BaFeN2 (C2/c) | DFT-r2SCAN | barium electric field gradient (Vzz): 10.9 ×10²¹ V/m² | barium electric field gradient (EFG) asymmetry parameter: 0.54 | absolute value of the nuclear quadrupole coupling constant of barium: 62.1 MHz | highest-frequency Ba NQR line: 32.5 MHz | iron electric field gradient (Vzz): -2.29 ×10²¹ V/m² | iron electric field gradient (EFG) asymmetry parameter: 0.13
Cs2CeAu2Se4 (No. 12) | r2SCAN+rVV10 | volume: 30 Å³/atom
Ba3Pd2Sn3 (Cmcm) | DFT-r2SCAN | partial DOS of Ba 5d states at EF per eV and Ba atom: 0.40 | partial DOS of Pd 4d states at EF per eV and Pd atom: 0.24 | partial DOS of Sn 5s states at EF per eV and Sn atom: 0.011 | partial DOS of Sn 5p states at EF per eV and Sn atom: 0.58
Rb2NaInAs2 (Ibam) | DFT-HSE06 | theoretical lowest direct bandgap: 1.40 eV | theoretical SOC-corrected band gap: 1.30 eV
NiIrSb (No. 129) | DFT-r2SCAN | partial DOS of Ni 3d states at EF per eV and Ni atom: 0.13 | partial DOS of Ir 5d states at EF per eV and Ir atom: 0.12 | partial DOS of Sb 5s states at EF per eV and Sb atom: 0.020 | partial DOS of Sb 5p states at EF per eV and Sb atom: 0.077
Sc2Ni2Al (No. 15) | DFT-r2SCAN | imaginary part of the interband dielectric function at 3 eV: 13 | imaginary part of the interband dielectric function at 5 eV: 7.7
K6BrF5 (No. 12) | r2SCAN + SOC | valence-band split-off energy: 0.38 eV | spin-splitting energy ΔE (VB): 0.00 meV | linear spin-splitting coefficient for holes: 0.00 eV Å | conduction-band spin splitting Δc: 0.00 meV | CB spin-splitting coefficient α: 0.00 eV Å
Ba2BiFeS5 (No. 62) | r2SCAN+rVV10 | VBM-referenced center of mass of the occupied Fe 3d partial DOS: -3.66 eV | S 3p orbital occupancy per atom: 5.0 | VBM-referenced center of mass of the occupied S 3p partial DOS: -1.99 eV
HfMnGa5 (P4/mmm) | DFT-r2SCAN | absolute value of the nuclear quadrupole coupling constant of manganese: 16.5 MHz | highest-frequency Mn NQR line: 4.96 MHz
Y3AgGa2 (P-3m1) | DFT-r2SCAN | Y 4d orbital occupancy per atom: 2.1 | mean energy of the filled yttrium 4d states measured from the Fermi level: -2.09 eV | Ag 4d orbital occupancy per atom: 9.7 | mean energy of the filled silver 4d states measured from the Fermi level: -5.21 eV | Ga 4s orbital occupancy per atom: 1.2 | mean energy of the filled gallium 4s states measured from the Fermi level: -6.33 eV
In2Zr3Te6 (No. 12) | r2SCAN+rVV10 | average Bader charge of In: 0.62 e | average Bader charge of Zr: 1.64 e | average Bader charge of Te: -1.03 e
La3Mn2Si2N3 (No. 139) | DFT-r2SCAN | maximum sphere-projected spin moment: 2.76 μ_B